First-principles data

compound, space group, case, method, remark, result
Mo(110) with one threefold-site O atom per two top-layer Mo atoms (2×1 periodicity), -, "Mo atom (in ClMoO2; bonded to 2 O and Cl, and to O and Mo of the surface) of the adsorbed product of the step MoO2Cl2 → MoO2Cl* + Cl*, coverage 0.89 per nm²", r²SCAN+rVV10, the product may have lower forms, minimum Mo–O bond length 1.75 Å; maximum Mo–O bond length 1.87 Å; internuclear distance of the molybdenum-chlorine bond 2.28 Å; length of the Mo-O bond to the substrate 2.05 Å; Mo–Mo bond length to the surface 2.57 Å; height z (z = 0 at the top heavy atom of the adsorbate-free surface) 1.1 Å
amorphous-phase Y2Si2O7, -, "one H2O molecule, at one cell's lowest site, centred 2.35 Å from the nearest atom of the undisturbed glass, closest contact H to O 1.63 Å, at rest", r²SCAN+rVV10, "a learned potential made the glass; for the intact gas, which may also react with the glass", sum of the net Bader charges of the molecule's atoms -0.06 e; max. bond length (molecule) 1.013 Å; maximum atomic displacement of the glass 0.27 Å; glass strain energy 0.93 eV
aluminum nitride, -, "Mg–Zn defect pair (Mg_Al–Zn_Al), charge 0, spin 1, about Cs symmetry, nucleus: N with 2 Al at 1.88 Å, 1 Mg at 2.06 Å and 1 Zn at 2.06 Å, with the most spin", DD-PBE0 on HSE06 geometries, -, isotropic part of the nitrogen-14 hyperfine tensor 7.21 MHz; ¹⁴N anisotropic hyperfine constant b (A∥ = a + 2b) 13.8 MHz; ¹⁴N quadrupole coupling constant e²qQ/h 5.42 MHz; atomic spin population (Voronoi partitioning) 0.651 electrons
"threefold-coordinated Ga atom with one dangling bond and three N neighbours, near the interface between HfO2 and GaN(0001)", -, "0.7 Å into the GaN from interface 1, the Ga face, (0001), of GaN against HfO2, total charge 0, reaction: Ga• + HF → Ga-F + H", r²SCAN+rVV10, one path at one site in one model; not checked against measurements, reaction energy from isolated reactants to isolated products -0.04 eV
Bi ad-cluster of 6 atoms on Pt(111), -, "lowest form found, unreacted with the surface", RPBE, "the same calculation in r2SCAN+rVV10 missed its lab check; a larger cell may hold a lower, longer shape", E_b/n relative to isolated adatoms (positive = attractive) -0.58 eV; detachment energy of one atom to an isolated adatom -1.15 eV; E_b/n relative to isolated gas-phase atoms (positive = bound) 3.26 eV; fragmentation energy into adsorbed clusters of 4 and 2 atoms -1.63 eV; fragmentation energy into adsorbed clusters of 3 and 3 atoms -1.48 eV
uncovered (10-10) surface of hexagonal wurtzite-type ZnO, -, "ordered monolayer of the alcohol C18H38O (R-OH → RO* + H*, R = octadecyl, H* on a surface anion), 2.98 molecules per nm², 1 per cell", rev-vdW-DF2, not checked against measurements, "reaction energy per molecule relative to the uncoated surface and gas-phase molecules (negative = favorable) -2.79 eV; ΔE_rxn per unit area (vs uncoated surface + gas, negative if exothermic) -8.3 eV/nm²"
aqueous oxidation of the Si-P bond of SiH2(OH)-PH2 (a cluster model of phosphorus-doped silicon) by H2O2 with HF, -, "3 further explicit waters, etchant at 1 mol/L, its parts already together, multistep oxidation", ωB97M-V/SMD//B3LYP-D4, this method missed its lab check; the change with temperature is unreliable, Gibbs energy of activation at 80 °C taken as the largest increase from the reactants or any preceding minimum 104.6 kJ mol⁻¹; base-10 logarithm of the per-bond Eyring rate in s⁻¹ at 80 °C and a pre-associated etchant concentration of 1 mol L⁻¹ -2.6
Si₂Ge-back-bonded Ge dangling bond near the interface of SiO2 with strain-free Si0.25Ge0.75(001), -, "0.9 Å into the Si0.25Ge0.75 from interface 1, total charge 0, reaction: Ge-H + H2O → Ge-OH + H2", DFT (r2SCAN), one path at one site in one model; an end point may not be fully relaxed; the products have a lower arrangement; not checked against measurements, energy of the final configuration relative to an isolated uncharged passivated centre and one H2O molecule in vacuum 0.65 eV
Zn_i in amorphous GeO2, -, "charge +2, Fermi level at mid-gap, mean over cells' lowest sites", HSE06 on r²SCAN geometries, not checked against measurements; a learned potential made the glass, incorporation energy relative to an isolated Zn atom -2.39 eV
pristine rutile SnO2(110), -, "reaction Sn(SCH3)* + CH3SH(g) → Sn(SCH3)2* + H* (on O) at a top Sn atom (originally bonded to 5 O), 1.29 nm² cell", rev-vdW-DF2//r²SCAN+rVV10, not checked against measurements; a state may be metastable; sensitive to the slab's thickness, ligand uptake energy (negative = exothermic) -0.75 eV
oxygen vacancy near the SiO2/Si(001) interface, -, "1.3 Å into the amorphous SiO2 from interface 1, total charge 0, reaction: Si-Si + HF → Si-F + H-Si", hybrid DFT (HSE06), one path at one site in one model; not checked against measurements, "initial-state energy on the reaction path, measured from the bare neutral site and isolated HF 0.17 eV; E_TS relative to neutral site + HF(g) 1.70 eV; final-state energy, E_FS, with the bare neutral site and HF in the gas phase as the energy zero -1.27 eV"
amorphous ternary oxide containing gallium and zinc in a mole ratio of 1 to 5, -, "Zn atom (bonded to 3 O; 2.42 Å from the defect) at interstitial H (charge -1; as a hydroxyl; nearest metals Zn at 2.3 Å, Zn at 2.3 Å, Zn at 2.4 Å, Zn at 2.4 Å and Zn at 2.5 Å)", DFT (r2SCAN), "such values missed their lab check; a learned potential made the glass; it may ionize in a larger cell; metals trap two of the electrons, and in HSE06 such forms are almost never as stable as charge +1; includes a lasting rearrangement of the glass", nuclear quadrupole coupling constant C_Q of ⁶⁷Zn -22.3 MHz; EFG asymmetry parameter η 0.46
silicon, -, "B–Te defect pair (B_Si–Te_Si), charge 0, spin 1/2, about Cs symmetry, nucleus: B with 3 Si at 2.07 Å and 1 Te at 2.40 Å, part of the defect, 4.24 Å from the atom with the most spin", hybrid DFT (HSE06), the cell is far too small for this state; sensitive to the k-mesh; in a test radical the isotropic part was over 25% off the all-electron value, boron-11 hyperfine tensor eigenvalue closest to zero -0.25 MHz; intermediate-magnitude principal value of A(¹¹B) -0.26 MHz; largest-magnitude principal value of the ¹¹B hyperfine tensor 7.24 MHz; core polarisation term of the ¹¹B isotropic HFCC -3.28 MHz
a-InGaZnO (In:Ga:Zn = 4:2:3), -, "Ga atom (bonded to 4 O; 3.39 Å from the defect) at interstitial H (charge -1; as a hydroxyl; nearest metals Zn at 2.4 Å, In at 2.7 Å, In at 2.8 Å, In at 2.8 Å and Ga at 3.4 Å)", HSE06 on r²SCAN geometries, "such values missed their lab check; a learned potential made the glass; it may ionize in a larger cell; metals trap two of the electrons, and in HSE06 such forms are almost never as stable as charge +1; includes a lasting rearrangement of the glass", gallium-71 quadrupolar coupling C_Q -14.8 MHz
theta-Al2O3, C2/m, "Mg on Al's site next to interstitial H, charge +1, spin 1/2, on the Al site with 6 O at a mean 1.93 Å, about C1 symmetry, nucleus: Al with 4 O at 1.73 to 1.83 Å, 1.83 Å from the atom with the most spin", r²SCAN on HSE06 geometries, "HSE06, which gave the structure, may spread the hole too far", ²⁷Al nuclear quadrupole coupling constant (NQCC) 8.50 MHz; atomic spin population (Voronoi partitioning) -0.004 electrons
magnesium oxide, -, "Ag dopant on a Mg site (Ag_Mg), net spin 1 μB at charge +2 and 2 μB at charge +1", HISS + one-dimensional multiphonon theory with HSE06 coupling, "the carrier changes its orbital on the way; other routes probably dominate; depends on where the coupling is taken; such values missed their lab check badly, and real capture can be far faster", "hole trapping cross-section at room temperature, direct multiphonon mechanism, trap charge +1 before capture 4.1e-22 cm²"
"IrCl(CO)3 adsorbed on the Cl-precovered (5.9 nm⁻²), Al/Ir-terminated IrAl(110) surface", -, 1.02 nm² cell, rev-vdW-DF2, "this method missed its lab check on clean surfaces; the layer rearranges into a higher form than its reference, and a lower one may exist; an adsorbed state may be short-lived", adsorption energy E_ads (negative = bound) -2.17 eV
the aqueous cleavage of the Si-N bond of SiF3-NHSi(OH)3 (a cluster model of silicon nitride) by water, -, "3 further explicit waters, in pure water, associative path", ωB97M-V/C-PCM//B3LYP-D4, this method missed its lab check, "free energy of the pre-reaction complex with respect to the isolated reactants at 25 °C 8.7 kJ mol⁻¹; Gibbs energy of activation Δ‡G for TS1 measured from the isolated reactants (formation of the Si-O bond, 25 °C) 21.6 kJ mol⁻¹; Gibbs energy change from the separated reactants to the first intermediate (adduct) at 25 °C 7.9 kJ mol⁻¹; second-intermediate free energy referenced to the free reactants (adduct, 25 °C) 20.8 kJ mol⁻¹; G_rel of the 3rd TS (H transfer, T = 25 °C, zero at separated reactants) 25.9 kJ mol⁻¹; Gibbs free energy of the third intermediate (adduct) relative to the separated reactants at 25 °C -12.5 kJ mol⁻¹"
amorphous ternary oxide containing indium and gallium in a mole ratio of 2 to 1, -, "O atom (neighbours Ga at 1.88 Å (which has 4 O), In at 2.06 Å (4 O), In at 2.08 Å (5 O); 2.71 Å from the defect) at an O vacancy holding one H (charge +1; as H on metal; the missing O was bonded to 4 In; nearest metals In at 2.2 Å, In at 2.2 Å, In at 2.5 Å, In at 2.6 Å and Ga at 3.6 Å)", DFT (r2SCAN), such values missed their lab check; a learned potential made the glass, NQCC C_Q for ¹⁷O 6.04 MHz; EFG asymmetry parameter η 0.40
clean Rh(111) surface, -, "band of the umbrella of CH3 bonded to N (mixed with the antisymmetric deformation of CH3 bonded to Si; 2 modes per cell) at the reacting site after the step SiMe3(NMe2) → SiMe3* + NMe2*, 1.0 nm² cell", rev-vdW-DF2, such values missed their lab check in r2SCAN+rVV10; the product may have lower forms, intensity-weighted harmonic frequency ΣI_iω_i/ΣI_i 1394 cm^-1
Si3Ge (P-4m2) with Sb on 1.56% of the Ge sites (1.9×10²⁰ cm⁻³), -, "ordered alloy, periodic array of neutral dopants, at the undoped r2SCAN lattice, no spin-orbit coupling", TASK on r²SCAN geometries, not checked against measurements, E_C at 0.33 of ΓZ minus E_CBM (undoped host) 0.254 eV; doping-induced change in the separation from the CB minimum of the conduction valley at 0.33 along Γ→Z 0.026 eV
monoclinic gallium(III) oxide, -, "Re dopant on a Ga site (Re_Ga), charge +1, spin 3/2, on the Ga site with 6 O at a mean 2.00 Å, about Cs symmetry, nucleus: Ga with 4 O at 1.83 to 1.86 Å, 3.39 Å from the atom with the most spin, mean of 2 alike", PBEsol on HSE06 geometries, -, ⁶⁹Ga quadrupole coupling constant 16.7 MHz; atomic spin population (Voronoi partitioning) 0.009 electrons
"uncovered, distorted (100) face of TaN in its cubic phase", -, "surface Ta atom (bonded to 5 N, and to N of the adsorbate; 0.5 Å below the adsorbate-free surface's top heavy atom; one of 3 alike) beside intact adsorbed Hf(NEtMe)4, coverage 0.65 per nm²", PBEsol ΔSCF on r²SCAN+rVV10 geometries, "its lab check passed, but had no case like this; the thin slab distorts; the surface is metastable, as it has a lower form; the slab is probably too thin, so it may be 0.4 eV off; its calibration, in a metal, may not carry over", Ta 4f7/2 core-level binding energy relative to E_F (calibrated against one experimental peak) 23.78 eV
amorphous InGaZnO4 with a surface OH density of 6.9 nm⁻², -, "band of the In-O stretch of OH bonded to Ga and In (mixed with the Ga-O stretch of OH bonded to Ga and In; one mode per cell) at the reacting site after the step O-H* + AlMe3 → O-AlMe2* + CH4, 1.2 nm² cell", rev-vdW-DF2, "such values missed their lab check in r2SCAN+rVV10; one small patch, and a learned potential made the glass; the product may have lower forms; less sure, as it couples to atoms that were held", harmonic frequency 443 cm^-1
single layer of SnS-type PbSnSeTe with Sn and Se in the upper sublayer and Pb and Te in the lower sublayer, -, "uniform polarization reversal at fixed lattice, s is the path length over all atoms", r²SCAN+rVV10, not checked against measurements, armchair-direction polar displacement of the metals at reaction coordinate s = 0.11 Å 0.29 Å; armchair-direction polar displacement of the metals at reaction coordinate s = 0.29 Å 0.19 Å; armchair-direction polar displacement of the metals at reaction coordinate s = 0.42 Å 0.10 Å; armchair-direction polar displacement of the metals at reaction coordinate s = 0.56 Å -0.01 Å; armchair-direction polar displacement of the metals at reaction coordinate s = 0.68 Å -0.11 Å; armchair-direction polar displacement of the metals at reaction coordinate s = 0.8 Å -0.18 Å
4H-SiC, P63mc, "B on C's site next to a vacancy of Si, on the hexagonal site of Si and the quasi-cubic site of C, net spin 0 μB at charge +3 and 1 μB at charge +2", DD-r²SCAN, it has rearranged away from the named sites; the spin is unsure; may be a broken-symmetry spin state; one charge is never the lowest (negative U); such values missed their lab check, "PL FWHM (0 K, electron capture, initial charge +3) 0.33 eV"
monoclinic hafnia, "P21/c, monoclinic", "Sn–Li defect pair (Sn_Hf–Li_i), charge 0, spin 1/2, about C1 symmetry, nucleus: O with 2 Hf at 2.03 to 2.13 Å, 1 Sn at 2.14 Å and 1 Li at 2.22 Å, 2.14 Å from the atom with the most spin", DD-PBE0 on HSE06 geometries, this charge is never the stable one, a_iso(¹⁷O) -68.4 MHz; uniaxial hyperfine constant b of the oxygen-17 nucleus (A∥ = a + 2b) -10.4 MHz; atomic spin population (Voronoi partitioning) 0.067 electrons
Cu at the bcc W Σ5 (310)[001] symmetric tilt GB, -, one solute atom per 0.79 nm², DFT (r2SCAN), this method missed its lab check, "segregation energy at the most stable site, relative to a substitutional site in bulk W (negative = favorable segregation) -0.75 eV"
an O vacancy with added H near the interface of amorphous La2O3 on amorphous SiO2, -, 0.3 Å into the amorphous SiO2 from interface 1, HISS, one site in one model; the passivant doesn't stay bonded at the defect; includes a wider rearrangement of the stack; an unsure charge correction; its depth differs with its charge; not checked against measurements, "energy required to remove the H atom to a free atom, with the Fermi level at the VBM of amorphous La2O3 4.96 eV"
"AlP:Be (F-43m, N_Be = 3.8×10²⁰ cm⁻³, 1.56% of Al sites)", -, "periodic array of neutral dopants, at the undoped r2SCAN lattice, no spin-orbit coupling", LAK on r²SCAN geometries, not checked against measurements, "relative band velocity at E_F (doped/undoped, with the dopant-array band-folding correction) 0.96; spectral weight of the unfolded band at the Fermi surface 91 %; Be contribution to the band at the Fermi level 1.1 %; projected weight of the undoped band on the atom to be replaced, at the Fermi surface 0.3 %"
trimolybdenum silicide, "Pm-3n, cubic", "V_Si–Br complex, Br next to 12 Mo, including the vacancy's formation, Br taken from HBr with release of H2, removed Si referred to the pure element", RPBE on rescaled r²SCAN geometries, not checked against measurements, heat of solution without zero-point correction 6.06 eV; solution energy E_sol with r²SCAN ZPE 6.06 eV
amorphous ternary oxide containing gallium and zinc in a mole ratio of 1 to 1, -, "Ga atom (bonded to 4 O; 3.27 Å from the defect) at interstitial H (charge -1; as a hydroxyl; nearest metals Zn at 2.5 Å, Zn at 2.6 Å, Zn at 3.0 Å, Ga at 3.0 Å and Zn at 3.2 Å)", HSE06 on r²SCAN geometries, such values missed their lab check; a learned potential made the glass; metals trap two of the electrons, gallium-71 quadrupolar coupling C_Q 27.5 MHz